Calculated properties

crystal	method	remark	result
diffusion of tin in bulk copper	RPBE	the same calculation in r2SCAN missed its lab check	activation enthalpy of diffusion, including any defect formation enthalpy 1.46 eV
grain boundary diffusion of As along the Σ5 (210)[001] symmetric tilt grain boundary in fcc Rh	RPBE	the same calculation in r2SCAN missed its lab check	activation energy Q for diffusion parallel to [001], incl. any defect formation 1.42 eV; activation energy Q for diffusion parallel to [1-20], incl. any defect formation 1.96 eV; minimum activation energy over directions, referenced to bulk diffusion -1.12 eV; activation energy in the easiest direction minus the bulk value, plus the segregation energy -2.29 eV
B grain-boundary diffusion in the (10-13)[1-210] symmetric tilt GB of HCP Ru	PBEsol	the same calculation in r2SCAN missed its lab check	activation energy Q for diffusion parallel to [1-210], incl. any defect formation 2.45 eV; activation energy Q for diffusion parallel to [30-3-2], incl. any defect formation 3.65 eV; minimum activation energy over directions, referenced to bulk diffusion 0.64 eV; activation energy in the easiest direction minus the bulk value, plus the segregation energy -1.43 eV